formula  symmetry  case  theory  remark  surface energy per unit area [J/m²]
LaFe2Si  R-3m  (11-20) surface, 4.0 Å film  r²SCAN  -  1.49
Rh3Pd  P4/mmm  (110) surface, 7.6 Å film  GAM  doubtful: it includes the strain energy of another functional's geometry  1.97
RhCo₂Al₃ (110) surface  P4/mmm  8.2 Å film  BEEF-vdW  doubtful: it includes the strain energy of another functional's geometry  2.11
CaAl₂Te₄ (100) surface  P4/nbm  12.0 Å film  GGA-PBEsol  -  0.21
HfGe2  Cmcm  (100) surface, 5.7 Å film  r²SCAN  doubtful: the cell's symmetry or starting geometry may have kept it from a lower structure  1.79
Cd4ZnSTe4  R3m  (11-20) surface, 8.9 Å film  LDA  doubtful: it includes the strain energy of another functional's geometry  0.38
CoNiAl₆ (112̄0) surface  R3m  5.5 Å film  GGA-PBEsol  -  1.32
Ta₃W₄Cr (110) surface  P4/mmm  6.7 Å film  HSE06  doubtful: it includes the strain energy of another functional's geometry  3.38
AgCu₅ (010) surface  Cmmm  10.9 Å film  r2SCAN+SOC  -  1.79
NaLuO₂ (101̄0) surface  R3̄m  3.8 Å film  GGA-PBEsol  -  1.37
BeCd3Te4  I-42m  (100) surface, 9.4 Å film  WC  doubtful: it includes the strain energy of another functional's geometry  0.84
Ti₃Mo₅ (010) surface  C2/m  9.0 Å film  r²SCAN  -  2.49
ZrBi (001) surface  P4/nmm  6.3 Å film  r²SCAN  -  0.19
LiSrZnF₆ (112̄0) surface  P312  7.7 Å film  GGA-PBEsol  -  0.42
ScCuSSe (100) surface  C2/m  6.2 Å film  GGA-PBEsol  -  0.37
K₂TlBr₃ (100) surface  Immm  9.3 Å film  r²SCAN  -  0.22
Nb₆WPd (100) surface  I4/mmm  9.2 Å film  HSE06  doubtful: it includes the strain energy of another functional's geometry  2.47
Cs₂NbCl₄I₂ (100) surface  I4/mmm  7.7 Å film  r2SCAN+SOC  doubtful: it includes the strain energy of another functional's geometry  0.10
RhPt₃ (100) surface  I4/mmm  7.8 Å film  GGA-PBEsol  -  2.35
La₆IrSn₂ (101̄0) surface  P6̄2m  7.3 Å film  HISS  doubtful: it includes the strain energy of another functional's geometry  0.85
In₅Al (010) surface  Cmmm  13.2 Å film  r²SCAN  -  0.41
ScTiGe4  Amm2  (010) surface, 5.6 Å film  HSE06  doubtful: it includes the strain energy of another functional's geometry  1.67
Mn₂Ga₂Sn (0001) surface  P3̄m1  5.0 Å film  vdW-DF-C09  doubtful: it includes the strain energy of another functional's geometry  1.61
K₃WS₄ (001) surface  I4̄3m  19.0 Å film  r2SCAN+SOC  doubtful: it includes the strain energy of another functional's geometry  0.26
Nb3N2  R-3c  (10-11) surface, 6.5 Å film  HISS  doubtful: it includes the strain energy of another functional's geometry  2.63
ScAg₈ (110) surface  I4/mmm  12.2 Å film  r2SCAN+SOC  -  0.93
Zr₃O (101̄0) surface  R3̄c  6.5 Å film  GGA-PBEsol  -  1.98
CsPb₂Cl₅ (100) surface  Immm  6.5 Å film  r²SCAN  -  0.24
Ba₂Sc₂Sb₂P (100) surface  I4/mmm  12.3 Å film  r²SCAN  -  0.66
SrPt₂In₂ (110) surface  C2/m  12.1 Å film  MACE-MPA-0 (machine-learned potential)  -  0.76
Cs₂TlVSe₄ (100) surface  I4̄2m  12.7 Å film  optPBE-vdW  doubtful: it includes the strain energy of another functional's geometry  0.26
Y₈IrZn₂ (110) surface  C2/m  14.5 Å film  PET-MAD-S 1.6 (machine-learned potential)  -  1.12